First-principles data

compound	space group	case	theory	computed smallest valence-to-conduction band gap at the same k-point [eV]
beta-barium hexafluorozirconate	-	(110) face, 15.8 Å thick	r2SCAN	6.915
NaH	Fm-3m	(001) surface, 9.6 Å film	HSE06@PBE	4.948